Simulation summary

am-InGaZnO4, O atom (bonded to 2 Ga and 1 Zn; to 2 Ga and 2 Zn without the defect; 3.70 Å from the defect) at an O vacancy (charge 0; the missing O was bonded to 1 In, 1 Ga and 2 Zn; nearest metals Zn at 1.5 Å, Ga at 2.0 Å, Zn at 2.3 Å, In at 2.9 Å and Ga at 3.3 Å)
functional: r2SCAN
remark: such values missed their lab check; a learned potential made the glass
C_Q (e²qQ/h) of ¹⁷O: 2.48 MHz
asymmetry parameter of the nuclear quadrupole interaction: 0.80

monoclinic ZrO2 in #14, C_O–Mg_Zr complex, q = +2, 3-coordinate O site, point group C1
functional: r2SCAN
interatomic distance d_C–O from the defect C, averaged over 2 adjacent O atoms: 1.319 Å
total magnetic moment (spin contribution): 0 Bohr magnetons

reaction HBr* + O* → OH* + Br* on W(110)
functional: optB88-vdW//rev-vdW-DF2
remark: the same calculation in rev-vdW-DF2 missed its lab check; no saddle, as the path falls straight to the products; the top lies below the separated reactants or products
peak energy of the proposed reaction pathway with respect to the separately adsorbed reactants: -0.10 eV

gaseous GaCl2Br, name: bromodichlorogallium
functional: ωB97M-V without VV10//ωB97X-D3(BJ)
molecular dipole moment: 0.36 D

AlN, V_Al–H_i complex, charge -1, spin 1/2, about Cs symmetry, nucleus: N with 4 Al at 1.89 to 1.90 Å, 2.88 Å from the atom with the most spin
functional: r²SCAN on HSE06 geometries
remark: the sign means little, as η is near 1
e²Qq/h (¹⁴N): 0.10 MHz

surface reaction Ti(NH2)(HF)F2_ads → Ti(NH2)F2_ads + HF_ads at the N/Ti-terminated (100) surface of TiN
functional: rev-vdW-DF2
remark: this method missed its lab check; freeing the products takes more than this barrier; a reactant or product has no intact minimum
forward barrier Ea,fwd, referenced to the adsorbed reactant: 0.30 eV

bare (0001) face of cobalt, reaction Hf(NMe2)4 → Hf(NMe2)3* + NMe2* (Hf(NMe2)4 = tetrakis(dimethylamido)hafnium) at a full inhibitor layer of acetylacetone (enol) (bound by Hacac → C5H7O2* + ½ H2; 2.7 per nm²), cell footprint 1.47 nm², gas pressure set to 10 Pa
functional: transition-state theory on rev-vdW-DF2//r²SCAN+rVV10
remark: not checked against measurements; a structure isn't fully relaxed; from a constrained structure, not a true saddle; the final products' energy is unknown; with estimated vibrations
base-10 logarithm of the per-site net rate in s⁻¹ at 150 °C, assuming no competing reactions: -43.9
base-10 logarithm of the per-site net rate in s⁻¹ at 250 °C, assuming no competing reactions: -36.6
base-10 logarithm of the per-site net rate in s⁻¹ at 350 °C, assuming no competing reactions: -31.5

an isolated pair of neutral Be and Cd atoms, lowest electronic state found, positive if the Cd end is positive
functional: scalar-relativistic r²SCAN
permanent dipole moment (PDM) at R = 2.6 Å: 0.44 D

gas-phase reaction SiI3OCH(CH2N(CH3)2)(CH3) → SiI2OCH(CH2N(CH3)2)(CH3) + I
functional: ωB97M-V//PBE0-D3(BJ)
reaction enthalpy ΔrH at T = 298 K: 246.8 kJ/mol

amorphous In-Ga-Zn oxide (In:Ga:Zn = 1:3:2), O atom (bonded to 2 Ga and 1 Zn at 1.85 to 1.98 Å) (the lower in coupling of 2 such), defect-free, quenched sample 1
functional: r2SCAN
remark: such values missed their lab check; a learned potential made the glass
C_Q (e²qQ/h) of ¹⁷O: 4.25 MHz
asymmetry parameter of the nuclear quadrupole interaction: 0.38

O vacancy near the interface of Hf0.5Zr0.5O2/SiO2 on Si(001), 0.9 Å into the amorphous Hf0.5Zr0.5O2 from interface 3, the second interface of SiO2 with Hf0.5Zr0.5O2, at a site bonded to 1 Si + 2 Zr
functional: TASK
remark: one site in one model; includes a wider rearrangement of the stack; not converged with the cell's size; a lower structure may be missing; the same calculation in HSE06 missed its lab check
Hubbard U of the defect level, U_eff, with q = +1 as the middle charge state: -1.95 eV

NiAl in #221, Rh diffusion by exchange with a vacancy, substitutional on the Ni site, paired with V_Ni
functional: optB86b-vdW on r²SCAN geometries
remark: not checked against measurements
impurity–vacancy binding energy (positive if attractive): 0.03 eV

N–Ba pair (neutral atoms, isolated), lowest potential curve found, separated-atom asymptote set to zero
functional: scalar-relativistic r²SCAN
remark: not checked against measurements
V(r = 0.2 Å): 7168.2 eV
V(r = 0.25 Å): 4416.6 eV
V(r = 0.3 Å): 2913.8 eV
V(r = 0.35 Å): 2030.0 eV
V(r = 0.4 Å): 1459.0 eV
V(r = 0.45 Å): 1062.3 eV

an adlayer of atomic P on Al-terminated θ-CuAl2(001), 1.46 nm² cell
functional: RPBE//rev-vdW-DF2
remark: not checked against measurements; the surface itself rearranges; may be far too high, as forms that rebuild the surface were set aside
integral formation energy per adsorbate at 10.9 nm⁻², PH3(g)/H2(g) references: -0.31 eV
integral formation energy per adsorbate at 13.7 nm⁻², PH3(g)/H2(g) references: -0.09 eV

gas-phase dissociative electron attachment e⁻ + nBu → 1-C4H8 + H⁻, parent molecule: butyl radical
functional: r²SCAN-D4//ωB97X-D3(BJ)
remark: not checked against measurements
thermochemical onset at 0 K: 0.92 eV

polar orthorhombic (Pca21) ZrO2 with Al on 9.38% of the cation sites and V on 9.38% of the cation sites, stress-free, one quasi-random Zr26Al3V3O64 cell
functional: HSE06 on r²SCAN+rVV10 geometries
remark: not checked against measurements; the polar phase is strongly distorted
theoretical energy band gap (counting any defect levels): 3.33 eV

SiMe3Cl adsorbed on fluorinated bixbyite Y2O3(111), with 3.1 bridging F per nm², coverage 0.52 per nm², reacted: split into SiC3H9 (on O) and Cl (on Y), 1 Si-Cl bond opened
functional: r²SCAN+rVV10
remark: not checked against measurements; other products may be lower
energy change on reactive adsorption of the gas-phase molecule (negative if exothermic): -2.12 eV

α-cristobalite SiO2(101) slab with single (Q3) silanols at a coverage of 4.9 nm⁻², C atom (in a molecule with no bond to the surface; bonded to 2 C and N) of intact adsorbed aniline, 0.61 nm⁻² coverage
functional: PBEsol ΔSCF on r²SCAN+rVV10 geometries
remark: its lab check passed, but had no case like this
C 1s core ionization energy (relative to the vacuum level of the surface with no adsorbate, calibrated using one experimental peak): 291.57 eV

bare C54-phase TiSi2(001), surface Ti atom (bonded to 7 Si, and to F and 2 C of the adsorbate; 0.2 Å above the adsorbate-free surface's top heavy atom) beside reacted hexafluorobutadiene (split into C4F3 (on Si and Ti) and 3 × F (on Ti)), 0.64 nm⁻² coverage
functional: r²SCAN on r²SCAN+rVV10 geometries
remark: the thin slab distorts; the surface is metastable, as it has a lower form; other products may be lower
Ti Bader charge (ground state): 1.54 e
QTAIM charge of Ti in the presence of the core hole, including the hole's charge: 1.14 e

*CHOH → *HCO + *H on CoSi2(111) (Si-terminated)
functional: harmonic transition-state theory on optB88-vdW//rev-vdW-DF2
remark: the same calculation in rev-vdW-DF2 missed its lab check on barriers
base-10 logarithm of the forward reaction rate constant in s⁻¹ at 200 °C: 8.0
base-10 logarithm of the forward reaction rate constant in s⁻¹ at 300 °C: 8.9
base-10 logarithm of the forward reaction rate constant in s⁻¹ at 400 °C: 9.6
base-10 logarithm of the per-site reverse rate constant in s⁻¹ at 300 °C and unit coverages: 4.3

Si at the coincidence interface of Cu(111) with Si-terminated 3C-SiC(111), one solute atom per 0.72 nm², matched at 13:9 surface cells, rotated by 13.9°, SiC strained by -1.4% and -1.4%
functional: r2SCAN
remark: not checked against measurements; an idealized interface, with no sites tried inside the SiC; the conductor would break within itself first
free-surface segregation energy of a solute from a substitutional site in bulk Cu to the Cu fracture surface (negative if bound): -0.44 eV

the gas-phase dissociative ionization e⁻ + Sn(OEt) → Sn⁺ + OEt + 2 e⁻
functional: CCSD(T)//ωB97X-D3(BJ)
remark: not checked against measurements; a structure keeps a stray imaginary mode
thermochemical onset at 0 K: 10.32 eV

Si(100)-2×1:H, with a single H on every dimer atom, reaction SiH3Me → SiH2Me* + H* (opening one of the surface's Si-Si bonds; SiH3Me = methylsilane), 1.18 nm² periodic slab model
functional: optB88-vdW//r²SCAN+rVV10
remark: not checked against measurements
E(adsorbed products) − E(separated reactants): -0.36 eV

LaNi2AsN in #63, DFT-r2SCAN optimised structure, a0 < c0 < b0
functional: r²SCAN+SOC + Boltzmann transport with a constant mean free path
remark: not checked against measurements
[ρ(B) − ρ(0)]/ρ(0) (orbital, B ⊥ J, mean of three axes, Bλ = 100 T nm): 2.3 %
[ρ(B) − ρ(0)]/ρ(0) (orbital, B ⊥ J, mean of three axes, Bλ = 1000 T nm): 53 %
three-axis-averaged longitudinal orbital magnetoresistance at Bλ = 100 T·nm: 0.61 %
three-axis-averaged longitudinal orbital magnetoresistance at Bλ = 1000 T·nm: 12 %